r2SCAN+rVV10 predicts that Ba5Al2Se8 [Cmce, #64] has a mean Bader basin volume (Ba) of 27.2 Å³, a mean Bader basin volume (Al) of 6.0 Å³ and a mean Bader basin volume (Se) of 37.5 Å³.
r2SCAN predicts that Co2AuS4 [Fd-3m, #227] has a mean Bader basin volume (Co) of 9.3 Å³, a mean Bader basin volume (Au) of 22.2 Å³ and a mean Bader basin volume (S) of 18.0 Å³.
r2SCAN gives CrNiPd2 [P4/mmm] a mean Bader basin volume (Cr) of 10.4 Å³, a mean Bader basin volume (Ni) of 11.9 Å³ and a mean Bader basin volume (Pd) of 16.2 Å³.
r2SCAN predicts that Zr2TiInC [P4/mmm] has a mean Bader basin volume (Zr) of 15.8 Å³, a mean Bader basin volume (Ti) of 12.6 Å³, a mean Bader basin volume (In) of 30.1 Å³ and a mean Bader basin volume (C) of 15.0 Å³.
r2SCAN predicts that Ba2Ag2Ga3 [C2/m] has a mean Bader basin volume (Ba) of 28.0 Å³, a mean Bader basin volume (Ag) of 26.2 Å³ and a mean Bader basin volume (Ga) of 24.1 Å³.
r2SCAN gives Sr2YAlS5 [Cmc21, #36] a mean Bader basin volume (Sr) of 18.8 Å³, a mean Bader basin volume (Y) of 14.3 Å³, a mean Bader basin volume (Al) of 5.3 Å³ and a mean Bader basin volume (S) of 31.8 Å³.
r2SCAN gives Sc2Rh2O7 [Fd-3m, #227] a mean Bader basin volume (Sc) of 8.6 Å³, a mean Bader basin volume (Rh) of 10.9 Å³ and a mean Bader basin volume (O) of 11.2 Å³.
r2SCAN predicts that Y3WAl3Ge2 [P-62m] has a mean Bader basin volume (Y) of 16.0 Å³, a mean Bader basin volume (W) of 36.5 Å³, a mean Bader basin volume (Al) of 12.7 Å³ and a mean Bader basin volume (Ge) of 30.4 Å³.
r2SCAN predicts that Na2ZnSnO4 [P2/m, #10] has a mean Bader basin volume (Na) of 7.8 Å³, a mean Bader basin volume (Zn) of 9.2 Å³, a mean Bader basin volume (Sn) of 10.1 Å³ and a mean Bader basin volume (O) of 14.1 Å³.
r2SCAN gives Ba4Ga3Si20 [Pm-3n, #223] a mean Bader basin volume (Ba) of 26.1 Å³, a mean Bader basin volume (Ga) of 18.8 Å³ and a mean Bader basin volume (Si) of 20.3 Å³.
r2SCAN predicts that VAlGe [P4/nmm] has a mean Bader basin volume (V) of 11.7 Å³, a mean Bader basin volume (Al) of 9.4 Å³ and a mean Bader basin volume (Ge) of 25.0 Å³.
r2SCAN predicts that ZrV2Ga2 [I4/mmm, #139] has a mean Bader basin volume (Zr) of 15.4 Å³, a mean Bader basin volume (V) of 13.4 Å³ and a mean Bader basin volume (Ga) of 19.7 Å³.